First-principles data

Calculations on the reaction Ir(MeCp)(cod)* → Ir(cyclo[CCH2CH2CHCHCH2CH2CH])(MeCp)* + H* on Ir(111) precovered with 3.7 N per nm² (1.61 nm² cell, cod: 1,5-cyclooctadiene) with optB88-vdW//rev-vdW-DF2 (remark: the same calculation in rev-vdW-DF2 missed its lab check on clean surfaces' barriers; any barrier to entering the layer is left out) yield a transition-state energy relative to the gas-phase reactant of -0.78 eV. Calculations on HI(a) → H(a) + I(a) on the Mo(110) surface predosed with fluorine to a coverage of 10.7 atoms/nm² (supercell area of 1.12 nm²) with rev-vdW-DF2 (remark: this method missed its lab check on clean surfaces' barriers; the layer has a lower arrangement that the search missed; the layer rearranges into a higher form than its reference, and a lower one may exist; any barrier to entering the layer is left out; the saddle is mainly another motion than the bond's breaking; the top lies below the separated reactants or products) yield a transition-state energy relative to the gas-phase reactant of -0.62 eV. Calculations on the elementary step CH3OH* ⟶ CH2OH* + H* on a Rh(211) surface precovered with hexafluoroacetylacetonate at 1.7 nm⁻² (1.78 nm² cell, hfac: hexafluoroacetylacetonate) with RPBE//rev-vdW-DF2 (remark: the layer has a lower arrangement that the search missed; the layer rearranges into a higher form than its reference, and a lower one may exist; the search may have missed a lower arrangement of the layer; any barrier to entering the layer is left out) yield a transition-state energy relative to the gas-phase reactant of 0.81 eV. Calculations on the reaction RuOF4* → RuF4* + O* on Ru(0001) precovered with 23.6 B per nm² (1.02 nm² cell) with rev-vdW-DF2 (remark: this method missed its lab check on clean surfaces' barriers; the layer has a lower arrangement that the search missed; the surface itself rearranges; the layer rearranges into a higher form than its reference, and a lower one may exist; the search may have missed a lower arrangement of the layer; further bonds break past the saddle) yield a transition-state energy relative to the gas-phase reactant of -4.49 eV. With r2SCAN+rVV10//rev-vdW-DF2, we obtain for the reaction SiCl3OC(CH3)(CHC(CH3)(O))* → SiCl2OC(CH3)(CHC(CH3)(O))* + Cl* on Co/Si-terminated CoSi2(110) (remark: the same calculation in rev-vdW-DF2 missed its lab check; DFT didn't follow the whole path) a transition-state energy relative to the gas-phase reactant of -1.70 eV. Calculations on the reaction Al(N(CH3)2)3* → Al(N(CH3)2)2* + N(CH3)2* on Al/Ni-terminated NiAl(110) precovered with 1.2 iPr-amd per nm² (1.64 nm² cell, iPr-amd: N,N'-diisopropylacetamidinate) with r2SCAN+rVV10//rev-vdW-DF2 (remark: the same calculation in rev-vdW-DF2 missed its lab check on clean surfaces' barriers; any barrier to entering the layer is left out) yield a transition-state energy relative to the gas-phase reactant of -1.01 eV. With r2SCAN+rVV10//rev-vdW-DF2, we obtain for the dissociation of adsorbed Nb(CH3)3Cl2 into adsorbed Nb(CH2)(CH3)2Cl2 and adsorbed H on the Si-terminated (10-12) surface of NbSi2 precovered with 9.8 H per nm² (supercell area of 1.53 nm²) (remark: the same calculation in rev-vdW-DF2 missed its lab check on clean surfaces' barriers; the surface itself rearranges; the layer rearranges into a higher form than its reference, and a lower one may exist) a transition-state energy relative to the gas-phase reactant of -0.26 eV and a transition-state destabilisation relative to the clean surface, both energies referenced to the gas (positive = less stable) of 0.90 eV. With optB88-vdW//rev-vdW-DF2, we obtain for the dissociation of adsorbed TaI5 into adsorbed TaI4 and I on the H-covered, Al-terminated Al3Ta(110) surface (17.2 H nm⁻²) (supercell area of 1.4 nm²) (remark: the same calculation in rev-vdW-DF2 missed its lab check on clean surfaces' barriers; the surface itself rearranges; the search may have missed a lower arrangement of the layer; may include a further rebuilding of the surface; any barrier to entering the layer is left out) a transition-state energy relative to the gas-phase reactant of -1.99 eV. With r2SCAN+rVV10//rev-vdW-DF2, we obtain for the reaction SiH3CH3* → CH3* + SiH3* on Si-terminated MnP-type RhSi(011) (axes b < a < c) precovered with 10.1 F per nm² (supercell area of 1.58 nm²) (remark: the same calculation in rev-vdW-DF2 missed its lab check on clean surfaces' barriers; the layer has a lower arrangement that the search missed; the saddle has no imaginary mode on a rigid slab; the surface itself rearranges; counts from the reactant's rearranged layer; the top may be too high, as its layer is in a higher form than the reactant's; may include a further rebuilding of the surface) a transition-state energy relative to the gas-phase reactant of 0.95 eV. Calculations on Si3H8* → SiH3SiH2SiH2* + H* on Co/Si-terminated CoSi(100) with 3.4 preadsorbed CO per nm² (supercell area of 1.17 nm²) with optB88-vdW//rev-vdW-DF2 (remark: the same calculation in rev-vdW-DF2 missed its lab check on clean surfaces' barriers) yield a transition-state energy relative to the gas-phase reactant of -2.07 eV.